the reaction SiCl3CH3* → CH3* + SiCl3* on Sc/Si-terminated ScSi(010) (axes c < a < b) by r2SCAN+rVV10//rev-vdW-DF2 (remark: not checked against measurements) => energy of reaction with all species adsorbed separately -1.32 eV
bare Al(111), reaction F* + H* → HF (ligand's removal by adsorbed hydrogen; following HF → F* + H*), 1.10 nm² cell by RPBE//r2SCAN+rVV10 (remark: not checked against measurements) => reaction energy with products at infinite separation 0.83 eV, pre-desorption reaction energy (to adsorbed products) 0.79 eV, desorption energy of the gaseous product 0.04 eV
dissociation step Mo(HBr)NBr2(ad) → MoNBr2(ad) + HBr(ad) on β-Mo2N(001) with mixed Mo/N termination by r2SCAN+rVV10//rev-vdW-DF2 (remark: this method puts whole depositions too far uphill; a bond is so stretched that an adsorbate may be little more than its pieces) => energy of reaction with all species adsorbed separately 0.01 eV
reaction CO* → C* + O* on Si-terminated Mo3Si(110) precovered with 3.0 CO per nm², A = 1.35 nm² by RPBE//rev-vdW-DF2 (remark: not checked against measurements) => energy of reaction with all species adsorbed separately 0.79 eV
hexacoordinate site on the (100) face of ScF3, ligand transfer F* + SiCl2(CH3)2 → Cl* + SiFCl(CH3)2, which hands Cl to a top Sc atom (originally bonded to 6 F), cell area 1.62 nm² by RPBE//r2SCAN+rVV10 (remark: not checked against measurements; other bonds change too) => ΔE_rxn (separated reactants → separated products) -0.01 eV, reaction energy from the separated reactants to the adsorbed products, before desorption 0.00 eV, product desorption energy -0.01 eV
the reaction Ti(N(CH3)2)Cl2* → TiCl2* + N(CH3)2* on Si-terminated C49-TiSi2(021) (axes a < c < b) by rev-vdW-DF2 (remark: this method puts whole depositions too far uphill) => energy of reaction with all species adsorbed separately -0.50 eV
amorphous SiO2 with 1.4 free OH per nm², etch step (*O)3SiF + HF(g) + NH3(g) → (*O)2SiF2 + *OH + NH3(g) (HF breaking the Si-O back bond, with NH3 as the proton's relay), at the Si that starts bonded to F at 1.58, O at 1.62, O at 1.64 and O at 1.66 Å, whose 1.66 Å bond breaks, 1.45 nm² cell by HSE06-D3(BJ)//r2SCAN+rVV10 (remark: not checked against measurements; one patch of a glass that a learned potential made; one site of one small amorphous model; other bonds change too; the surface is metastable, as it has a lower form) => ΔE (separated reactants → separated products) -1.88 eV, desorption energy of the gas-phase product 0.58 eV
Al(CH3)2Cl* + CuCl* → Al(CH3)2Cl2* + Cu* on Al/Cu-terminated θ-CuAl2(101) by RPBE//rev-vdW-DF2 (remark: this method puts whole depositions too far uphill) => energy of reaction with all species adsorbed separately 0.09 eV